Simulation summary

PET-OMat-S (machine-learned potential) predicts that orthorhombic ordered Cs$_{0.5}$K$_{0.5}$Cl (Cmcm) has a formation energy per atom of -2.06 eV atom⁻¹.

SevenNet-l3i5 (machine-learned potential) predicts that CoZnSi2As2 (R3m) (remark: doubtful: it relaxed to a cell whose proportions differ from the given one's by over 8%) has a formation energy per atom of -0.12 eV atom⁻¹.

MS2 predicts that monoclinic cobalt metagermanate (magnetic ordering: ferromagnetic) (remark: doubtful: it includes the strain energy of another functional's geometry) has a formation energy per atom of -1.45 eV atom⁻¹.

PET-OMat-S+D3(BJ) (machine-learned potential) predicts that monoclinic BiSbSe$_{3}$ (C2/m) has a formation energy per atom of -0.34 eV atom⁻¹.